DFT results

cubic La2O3 in Ia-3, Ca on La's site, on the 24d site with 6 O neighbours at a mean 2.45 Å by r²SCAN -> calcium Bader net charge at a total defect charge of +1 1.57 e, calcium Bader net charge at a total defect charge of -1 1.59 e